First-principles data

Task: estimate the r2SCAN result for a dilute Co solute in ZrTiN2 (space group R-3m, rhombohedral).
Answer: Co solution enthalpy 0.37 eV, enthalpy of solution of Co at saturation 0.37 eV and Co solute misfit volume ΔV -4.3 Å3

Task: estimate the r2SCAN result for a dilute Co solute in Hf4TaN4 (space group I4/m, tetragonal).
Answer: Co solution enthalpy 1.85 eV, enthalpy of solution of Co at saturation 2.39 eV and Co solute misfit volume ΔV -2.5 Å3

Task: estimate the r2SCAN result for a dilute Co solute in Ru5Si3 (space group Pbam, orthorhombic).
Answer: Co solution enthalpy 0.18 eV, enthalpy of solution of Co at saturation 0.18 eV and Co solute misfit volume ΔV -2.8 Å3